DFT results

We ran r2SCAN+rVV10 on LiSbOS [Pca21] and found that its abs(C_Q) for Sb is 446 MHz, its highest-frequency Sb NQR line is 129 MHz, its principal EFG component V_zz at the O site is 8.44 ×10²¹ V/m², its quadrupole asymmetry parameter for oxygen is 0.13, its abs(C_Q) for O is 5.22 MHz and its highest-frequency O NQR line is 1.56 MHz.
When LaBi6O4(PO4)4 [P-1] is calculated with r2SCAN shifted to the HSE06 gap, the theoretical E_onset − E_g is 0.67 eV, the optical absorption edge at 10 μm⁻¹ (direct transitions only) is 4.62 eV and the ideal solar cell efficiency for a 0.5 μm thick absorber with direct absorption only is 14.3 %.
When EuCm3V4O16 [C222] is calculated with r²SCAN, the hole mass along the a-axis is 5.2 m₀, the hole effective mass along b is 38 m₀ and the effective mass of holes in the c direction is 47 m₀.
We ran r2SCAN+SOC on C18H18Cl2N2O2 [P-1] and found that its valence-band spin-splitting energy is 0.00 meV, its coefficient α of the SOC-induced valence-band spin splitting is 0.00 eV Å, its conduction-electron spin splitting is 0.00 meV and its k-linear conduction-band spin-splitting coefficient is 0.00 eV Å.
We ran r2SCAN+U on SrCr2SnO6 [R3] and found that its magnetic moment per atom is 0.00 μ_B/atom.
We ran r2SCAN+U+rVV10 on C4H20Cl4CoN2O4 [P-1] and found that its elastic constant C44 is 7.1 GPa, its elastic constant C55 is 9.9 GPa, its elastic constant C66 is 5.6 GPa, its elastic constant C14 is -0.9 GPa, its elastic constant C15 is 8.0 GPa and its elastic constant C16 is 1.1 GPa.
When Sc3ZnO [P63/m] is calculated with r²SCAN, the L* is 74, the CIELAB a* is -5, the color parameter b* is 3 and the C* is 6.
We ran r2SCAN+rVV10 shifted to the HSE06 gap on CsK2Au3Bi2 [R-3m] and found that its theoretical E_onset − E_g is 0.21 eV, its optical absorption edge at 10 μm⁻¹ (direct transitions only) is 1.76 eV, its linear absorption coefficient (direct transitions, 589 nm) is 35 per μm and its ideal solar cell efficiency for a 0.5 μm thick absorber with direct absorption only is 26.8 %.
When Cs2Au2Se3 [C2/c] is calculated with r2SCAN+rVV10, the first-order pressure coefficient of the electronic gap is -91.5 meV/GPa, the theoretical change in band gap per unit volumetric strain is 1.47 eV, the theoretical direct band gap deformation potential ∂E_g,dir/∂ln V is 1.21 eV and the modulus of hydrostatic compression is 16.1 GPa.
When VCoNi6 [Amm2] is calculated with r²SCAN, the modulus of rigidity is 105 GPa, the E-modulus is 272 GPa, the Poisson's ratio ν is 0.29, the theoretical density is 8.92 g cm⁻³, the modulus of hydrostatic compression is 217 GPa and the universal anisotropy index A^U is 1.0.
When BaSn2VF8 [P-1] is calculated with r2SCAN+U, the ΔE to next VB (same spin) is 0.00 eV and the magnitude of the VBM offset between spin channels is 1.60 eV.
When Cs2RbSeF [P4/mmm] is calculated with r2SCAN+rVV10, the conduction-band effective mass is 0.33 m₀.
When La3ZrIn12 [P4/mmm] is calculated with r²SCAN, the average Bader volume of La is 23.5 Å³, the average Bader volume of Zr is 18.9 Å³ and the average Bader volume of In is 27.0 Å³.
We ran r²SCAN on Mg4Rh5Sn [P4/mmm] and found that its average Bader volume of Mg is 5.2 Å³, its average Bader volume of Rh is 23.2 Å³ and its average Bader volume of Sn is 14.9 Å³.
When Sc12Co6Bi [Im-3] is calculated with r²SCAN, the bare Drude plasma energy is 2.06 eV, the energy of the lowest plasmon mode is 13.56 eV, the α_s (opaque sample) is 47 %, the visible light transmittance of a 10 nm film is 19 % and the average interband dielectric loss factor ε″ over the 800–2500 nm band is 26.
When TlFe(PO4)2 [I-4m2] is calculated with r2SCAN+U shifted to the HSE06 gap, the optical absorption edge at 1 μm⁻¹ (direct transitions only) is 3.49 eV, the theoretical E_onset − E_g is 0.13 eV, the optical absorption edge at 10 μm⁻¹ (direct transitions only) is 3.64 eV, the linear absorption coefficient (direct transitions, 589 nm) is 0.00 per μm and the ideal solar cell efficiency for a 0.5 μm thick absorber with direct absorption only is 1.3 %.
We ran r2SCAN+rVV10 on CsHS3 [P21] and found that its average Bader volume of Cs is 37.1 Å³, its average Bader volume of H is 4.7 Å³ and its average Bader volume of S is 30.1 Å³.
We ran r²SCAN on YScRhZn [F-43m] and found that its ΔE_f is -0.62 eV atom⁻¹.
We ran r²SCAN on Zr3Fe3GaGe2 [P-62m] and found that its magnetic moment per atom is 0.00 μ_B/atom.
When CsRbCdBr4 [P21/m] is calculated with r2SCAN+rVV10, the Cs 5p PDOS per atom integrated over occupied states is 6.0, the centre of gravity of the occupied Cs 5p states with respect to the top of the valence band is -6.72 eV, the Rb 4p PDOS per atom integrated over occupied states is 6.0, the centre of gravity of the occupied Rb 4p states with respect to the top of the valence band is -9.37 eV, the Cd 4d PDOS per atom integrated over occupied states is 10 and the centre of gravity of the occupied Cd 4d states with respect to the top of the valence band is -7.13 eV.
We ran r2SCAN+U on Na2CuNiF6 [P21/c] and found that its theoretical electronic band gap is 1.32 eV.
We ran r²SCAN on Ba2Sr3InAl5 [P-6m2] and found that its PDOS(E_F) of barium 5d orbitals per eV per atom of Ba is 0.57, its PDOS(E_F) of strontium 4d orbitals per eV per atom of Sr is 0.53, its PDOS(E_F) of indium 5s orbitals per eV per atom of In is 0.011, its PDOS(E_F) of indium 5p orbitals per eV per atom of In is 2.12 and its PDOS(E_F) of aluminum 3p orbitals per eV per atom of Al is 0.38.
We ran r²SCAN on LuSnSbO6 [P312] and found that its minimum antimony–oxygen bond distance d_min is 1.99 Å, its minimum tin–oxygen bond distance d_min is 2.06 Å and its minimum lutetium–oxygen bond distance d_min is 2.26 Å.
When Y6Ag5Sn [Immm] is calculated with r²SCAN, the ε_2^inter(3 eV) is 8.7 and the ε_2^inter(5 eV) is 5.2.
We ran r²SCAN on KY(TeO3)2 [Pnma] and found that its electron effective mass along [010] is 1.1 m₀, its electron effective mass along [100] is 1.8 m₀ and its electron effective mass along the c axis is 2.9 m₀.
We ran r²SCAN on PaU3S4 [R-3m] and found that its volume is 21.4 Å³ per atom.
We ran r²SCAN on Fe3Rh2 [I4/mmm] and found that its Fe–Fe nearest-neighbor distance is 2.51 Å and its minimum iron–rhodium bond distance d_min is 2.58 Å.
We ran r²SCAN on VNiRuGa [F-43m] and found that its magnetic moment per atom is 0.50 μ_B/atom.
We ran r2SCAN+U+rVV10 on Cs3Mn2SnBr9 [P-3m1] and found that its ΔE_f is -1.53 eV atom⁻¹.
We ran HSE06 on VMoTe4 [P-6m2] and found that its theoretical electronic band gap is 0.47 eV.
We ran r²SCAN on Sc5Sn3S [P63/mcm] and found that its density of states at the Fermi energy is 0.55 per eV per atom.
We ran r2SCAN+U+rVV10 on FeAuI4 [I-4] and found that its volume is 36.5 Å³ per atom.